Computed values

## an O vacancy with added F near the interface of amorphous Al2O3 on bixbyite In2O3(001), 0.0 Å into the bixbyite In2O3 from interface 1
HISS results
remark: one site in one model; shallow levels aren't counted
most stable charge state from the valence-band maximum to the conduction-band minimum of bixbyite In2O3: 1 e